{"compound": "tetragonal ordered Ba0.5Sr0.25Ca0.25TiO3", "space_group": "I4/mmm, No. 139", "method": "MACE-MPA-0 (machine-learned potential)", "remark": "doubtful: the cell and its end members may not have kept one structure", "BaSrTi2O6–BaCaTi2O6 mixing energy (P4/mmm endmembers as reference) [meV per atom]": 0.725}